| compound | symmetry | case | functional | remark | result |
|---|---|---|---|---|---|
| Si₂Cl₆/Cu(111), clean surface | - | associative (non-dissociative) adsorption at 1.14 nm⁻² | vdW-DF2 | the same calculation in r2SCAN+rVV10 missed its lab check; at best metastable, as a reacted form is lower in r2SCAN+rVV10 | adsorbate binding energy Eb (more negative = stronger binding) -0.47 eV |
| the gas-phase dissociative electron attachment e⁻ + Mo(O)H → MoO⁻ + H | - | - | ωB97M-V//ωB97X-D3(BJ) | not checked against measurements; a ground state's spin is unsure | Eth (thermochemical, 0 K) 1.82 eV |
| SiO₂(101) (α-cristobalite, single SiOH: 4.9 nm⁻²) | - | Si atom (in SiH2; bonded to 2 H, and to O of the surface) of the adsorbed product of the step O-SiH2(NEt2)* + H → O-SiH2* + HNEt2 (earlier: SiH2(NEt2)2 binds at O-H and loses NEt2 as HNEt2), coverage 0.61 × 10¹⁴ cm⁻² | r2SCAN ΔSCF on r2SCAN+rVV10 geometries | not checked against measurements; the product may have lower forms | core-level Si 2p3/2 binding-energy shift (relative to Si bonded to 2 H and 2 N in gaseous SiH2(NEt2)2) 1.50 eV; initial-state part of the Si 2p3/2 shift (relative to Si bonded to 2 H and 2 N in gaseous SiH2(NEt2)2) 1.73 eV; final-state (screening) part of the Si 2p3/2 shift (relative to Si bonded to 2 H and 2 N in gaseous SiH2(NEt2)2) -0.23 eV |
| Si at the Σ3 (112)[1-10] symmetric tilt grain boundary in bcc W | - | one solute atom per 0.74 nm² | r2SCAN | only its sign was checked against measurements | Rice-Wang change in work of separation per solute atom, solute at its most stable site on either fracture surface (negative if embrittling) -1.79 eV; change in work of separation per area, solute in the most favourable surface site on either side of the fracture -0.39 J/m^2 |
| pristine Mo(110) | - | C atom (in CO; bonded to O, and to 3 Mo of the surface) of the adsorbed product of the step W(CO)6 → W(CO)5* + CO*, coverage 0.89 × 10¹⁴ cm⁻² | r2SCAN+rVV10 | the product may have lower forms | C-O bond distance 1.27 Å; distance from C to the nearest surface Mo atom 1.97 Å; largest C(adsorbate)–Mo(surface) bond distance 2.34 Å; height relative to the topmost heavy atom of the surface before adsorption 1.4 Å |
| gas-phase reaction HfCpCl3 + Si(OCH3)(OSiH3)3 → Hf(CH3O)Cl3 + Si(OSiH3)3(cyclo[CHCHCHCHCH]) | - | second reactant: a molecular model of a methoxy group; surface modeled: silica | transition-state theory with Eckart tunneling on r2SCAN-D4//ωB97X-D3(BJ) | not checked against measurements; another of the model's groups binds in the highest saddle, which may lie too low | log10 k at 100 °C (high-pressure limit, k in cm³ molecule⁻¹ s⁻¹) -41.0; log10 k at 200 °C (high-pressure limit, k in cm³ molecule⁻¹ s⁻¹) -36.2; log10 k at 300 °C (high-pressure limit, k in cm³ molecule⁻¹ s⁻¹) -33.1; log10 k at 400 °C (high-pressure limit, k in cm³ molecule⁻¹ s⁻¹) -30.8 |
| Si₃₆F₈O₆₈ model of FSG (SiOF) containing 7 atom % F | - | reaction Si-F + HCl → Si-Cl + HF of one molecule with one Si-F bond, one representative site, reacting bond 1.58 Å, attacked Si coordinated by F (1.58 Å) and 3 O (1.60, 1.60, 1.63 Å), leaving F by 1 Si | r2SCAN+rVV10 | the glass is a bond-switching model | ZPE correction to the energy of the reactant complex (relative to the isolated molecule and pristine glass) 0.05 eV; ZPE correction to the TS energy (relative to the gas-phase molecule and the empty glass) 0.00 eV; ΔZPE of reaction (free gas + empty glass → reacted glass + gas-phase by-product) 0.04 eV |
| an isolated pair of neutral Ga and Nb atoms | - | lowest electronic state found | scalar-relativistic r2SCAN | - | E(HOMO) at a distance of 0.7 Å -3.83 eV; E(HOMO) at a distance of 0.8 Å -3.91 eV; E(HOMO) at a distance of 0.9 Å -4.28 eV; E(HOMO) at a distance of 1 Å -4.35 eV; E(HOMO) at a distance of 1.1 Å -4.41 eV; E(HOMO) at a distance of 1.2 Å -4.28 eV |
| the reaction CH3C(O)CHC(CH2)O* + O* → CH2C(O)CHC(CH2)O* + OH* on Ru(10-11) | - | - | harmonic transition-state theory on r2SCAN+rVV10//rev-vdW-DF2 | the same calculation in rev-vdW-DF2 missed its lab check on barriers | base-10 logarithm of the per-site forward rate constant in s⁻¹ at 200 °C and unit coverages 3.5; base-10 logarithm of the per-site forward rate constant in s⁻¹ at 300 °C and unit coverages 5.1; base-10 logarithm of the per-site forward rate constant in s⁻¹ at 400 °C and unit coverages 6.3; log10 of the backward rate constant in site⁻¹ s⁻¹ at 300 °C and unit coverages 4.9 |
| beta-Ga2O3 | C2/m | C on O's site next to Si on Ga's site, in its lowest form at each charge | DD-r2SCAN | not checked against measurements | Ω_rel at q = 0 0.1 Å^3 |
| sp²-hybridized amorphous BN | - | one NH3 molecule, one amorphous cell, at its B8N8 ring bottleneck, nearest atom 2.24 Å from the center in the gas-free matrix, minimum penetrant–matrix distance H–N 2.07 Å | rev-vdW-DF2 on r2SCAN+rVV10 geometries | not checked against measurements; the glass is a bond-switching model; for the intact gas, which may also react with the glass; a lower path may be missing | permeation barrier (highest point on the lowest-barrier path through the glass, relative to the free gas) 1.44 eV; percolation barrier for diffusion through the glass, measured from the deepest site 3.07 eV |
| Gd-substituted AlN in the layered hexagonal phase, kept flat, with Gd at 16.7% cation-site occupancy | - | lattice-matched in plane to wurtzite (0001), biaxially strained by -1%, one SQS supercell (Al₄₀Gd₈N₄₈) | r2SCAN+rVV10 | not checked against measurements | lattice constant a 3.195 Å; unit-cell dimension along the c axis 4.878 Å |
| oxygen vacancy point defect in non-crystalline InGaZnO₄ | - | model 7 (168 atoms/cell) | r2SCAN | a learned potential made the glass; not checked against measurements | mean O-site energy relative to the most stable form identified, over all O sites, +2 charge state, local relaxations only 1.74 eV; SD of the energy distribution over all O sites, charge +2, each site only locally relaxed 0.70 eV |
| amorphous TiO2 with 4.1 OH per nm² | - | reaction O-[C6H11]* + MoCl5 → O-MoCl4* + [C6H11]Cl at a full inhibitor layer of 3-hexyne (bound by hexyne + H* → C6H11*; 2.7 per nm²), less one molecule per cell,, 1.46 nm² cell | optB88-vdW//r2SCAN+rVV10 | not checked against measurements; one patch of a glass that a learned potential made | reaction energy before product desorption, relative to the separated reactants -1.58 eV |
| one Ta atom on free-standing monolayer 1T-PtS2 with one S vacancy in the upper face | - | - | rev-vdW-DF2 on r2SCAN+rVV10 geometries | the same calculation in r2SCAN+rVV10 missed its lab check; a lower state that displaces an atom of the sheet isn't counted; a site away from the opening is lower | binding strength at the deepest site, measured from the isolated atom (positive if bound) 7.94 eV |
| V_O + H near the interface of a-Al₂O₃ on a-InGaZn₄O₇ | - | within non-crystalline InGaZn₄O₇, 2.2 Å from interface no. 1 | HSE06 | one site in one model; the passivant doesn't stay bonded at the defect; its depth differs with its charge | spin-only total magnetic moment of the supercell, charge state +3 0.00 μB; length of the shortest bond formed by the H atom, with O, charge state +3 0.963 Å; IAO partial charge on H (charge state +3) 0.40 e |
| an O vacancy with added 2 F near the interface of amorphous SiO2 on amorphous InGaZnO4 (model 2) | - | 0.5 Å into the amorphous SiO2 from interface 2 | r2SCAN | one site in one model; includes a wider rearrangement of the stack; not checked against measurements | defect passivation energy, F₂ molecule reference, mid-gap Fermi level of amorphous InGaZnO₄ (negative = energy released) -6.94 eV; ΔE_rxn for passivation from 2 HF releasing H₂ (exothermic negative), at mid-gap EF of amorphous InGaZnO₄ -1.30 eV |
| CH3CNCH3 adsorbed on Al/Rh-terminated RhAl(110) | - | - | r2SCAN+rVV10//rev-vdW-DF2 | the same calculation in rev-vdW-DF2 missed its lab check | formation energy w.r.t. CH₄(g) + NH₃(g) + H₂(g) 2.60 eV |
| gaseous Al(tBu)2 | - | name: bis(tert-butyl)aluminium | ωB97X-D3(BJ) | - | distance from the aluminum centre to a ligand carbon atom 2.014 Å; ∠C–Al–C 121 degrees |
| amorphous InGaZnO_x (In/Ga/Zn molar ratio 1/2/1) | - | O atom (bonded to 1 In and 2 Ga at 1.82 to 2.24 Å), quenched structure 4, no defects | HSE06 on r2SCAN geometries | such values missed their lab check; a learned potential made the glass | nuclear quadrupole coupling constant C_Q of ¹⁷O 5.81 MHz |
| gaseous hexafluorobutadiene (C4F6) | - | C atom (bonded to 2 C and F; one of 2 alike), isolated molecular species | RPBE ΔSCF on r2SCAN+rVV10 geometries | - | vacuum-referenced C 1s core-level binding energy calibrated against one experimental peak 293.85 eV; C 1s binding energy shift relative to C bonded to 4 H in gas-phase CH₄ 3.01 eV |
| model 2 of the SiO₂/Si₃N₄ interface | - | N atom (bonded to 3 Si at 1.72 to 1.74 Å; 0.4 Å into the amorphous SiO2 from the interface) in a stack | HSE06 ΔSCF | atoms' shifts narrowly missed their lab check; one small model of the interface; includes this model's interface dipole | nitrogen 1s binding energy minus its average over the interior of the amorphous Si₃N₄ layer 0.35 eV |
| CaAl₂Ge₂ | P3̄m1 | r2SCAN-relaxed structure | LAK + Boltzmann transport with a constant mean free path | not checked against measurements; its Fermi surface is small, so slight doping could change this greatly | transverse orbital magnetoresistance Δρ/ρ at Bλ = 100 T nm (averaged over three axes) 8.0 %; transverse orbital magnetoresistance Δρ/ρ at Bλ = 1000 T nm (averaged over three axes) 330 %; longitudinal Lorentz-force magnetoresistance Δρ/ρ0 (three-axis mean, B × mean free path = 100 T nm) 2.3 %; longitudinal Lorentz-force magnetoresistance Δρ/ρ0 (three-axis mean, B × mean free path = 1000 T nm) 20 % |
| bare TiN(100) | - | reaction [C6H3N3]H* + RuO4 → [C6H3N3]ORuO2(OH)* at a full inhibitor layer of benzotriazole (bound by benzotriazole → C6H4N3* + ½ H2; 5.0 per nm²), less one molecule per cell,, 1.78 nm² cell | r2SCAN+rVV10 | - | qB(reacting C, TS) from Bader charge analysis 0.08 e; qB(reacting H, TS) from Bader charge analysis 0.22 e |